1. Zr2TiS3Se3 (space group R3, #146), +1% axial strain along [11-20] at fixed cross-section: HSE06+D3 calculated band gap Eg 0.98 eV
2. CoPd3Fe3 (space group R3m, #160): DFT (r2SCAN) volume per atom 13.4 A^3/atom
3. Co5Fe (space group Cmmm, #65): DFT-PBEsol volume per atom 10.6 A^3/atom
4. ZrGe3 (space group Cmcm): r²SCAN+SOC E_f -0.37 eV/atom
5. Lu2ScAlO6 (space group C2/m), +1.5% uniaxial strain along [010]: MACE-MPA-0 (machine-learned potential) volume per atom 11.4 A^3/atom
6. SrSn2Se3 (space group Immm, #71): hybrid DFT (HSE06) a-axis lattice constant 4.328 Å, b 6.101 Å, unit-cell parameter c 13.02 Å, calculated density 5.428 g/cm^3, average nearest-neighbor distance 3.035 Å, shortest Se–neighbor distance in the first coordination shell 3.027 Å
7. InGa4P4Sb (space group Imm2), +1% biaxial strain in the (001) plane: DFT (r2SCAN) ΔE vs. the undeformed cell 1.743 meV per atom, mean in-plane stress (negative in compression) 1.234 GPa
8. CuScSeTe (space group R3m, #160): DFT-PBEsol E_f -0.74 eV/atom
9. CuAu-type NbIr: hybrid DFT (HSE06) N(E) within ~0.2 eV of EF 0.593 states/eV per atom, average Fermi velocity 8.339 10⁵ m/s
10. Mg3Cd3S4Se2 (space group P3m1, #156), under biaxial strain of -3% in the (0001) plane: M08-HX calculated band gap Eg 4.40 eV
11. CoPS (space group Pmn21): mBJ absorption edge at α = 10 μm⁻¹ 1.895 eV, optical reflectance for 589 nm light 43.11 %, 589 nm refractive index 4.617, extinction coefficient at 589 nm 0.954, 193 nm refractive index 2.037, extinction coefficient at 193 nm 2.267
12. CsNbS2 (space group P-6m2): DFT (r2SCAN) Debye temperature ΘD from the average sound velocity 342.1 K
13. PtCu (space group P213, #198): DFT-PBEsol N(E) within ~0.2 eV of EF 0.782 states/eV per atom, shear modulus (VRH average) 4.23 GPa, Young's modulus E in the Hill approximation 12.61 GPa, C11 217.0 GPa, C12 215.0 GPa, C44 9.74 GPa
14. ZnSbSe2I (space group C2/m, #12): hybrid DFT (HSE06) calculated band gap Eg 1.92 eV
15. Au2InGaSe2Te2 (space group C2): DFT (LDA) (remark: doubtful: the gap is so narrow that the bands may be crossed or inverted) calculated band gap Eg 0.04 eV
16. VSnSe3Te (space group Cm): r²SCAN+D3(BJ) average distance from the Sn site to its 6 nearest neighbors 2.782 Å
17. LaW2SiGeC (space group P4mm), on the lattice of LaCr2SiGeC: PET-OMat-S (machine-learned potential) shear modulus (VRH average) 122.0 GPa, Young's modulus E in the Hill approximation 316.7 GPa, C11 510.4 GPa, C12 136.8 GPa, C13 180.7 GPa, C33 355.4 GPa
18. Fe2CoNi5 (space group Pmmm, #47), uniaxially strained by +1.2% along [001]: DFT-PBEsol calculated band gap Eg 0.00 eV
19. Hf2W7 (space group P-3m1): LDA (VWN) N(E) within ~0.2 eV of EF 0.664 states/eV per atom
20. Rb2MnBr4 (space group Fmmm, #69), uniaxially strained by +1% along [001]: DFT-PBEsol net spin moment 0.00 μB/atom
21. CsBi2 (space group Fd-3m), on the lattice of RbBi2: DFT-PBEsol average nearest-neighbor distance 3.549 Å, average distance from the Cs site to its 16 nearest neighbors 3.979 Å
22. MgGeS3 (space group Pnma, #62): hybrid DFT (HSE06) calculated minimum direct band gap 1.136 eV, median optical transition energy 4.109 eV
23. Sc4Pt3Zn (space group P4/mmm): MACE-MPA-0 (machine-learned potential) E_f -1.03 eV/atom
24. Ta2WFe (space group P4/mmm, #123), antiferromagnetic order between adjacent (110) planes: hybrid DFT (HSE06) net spin moment 0.09 μB/atom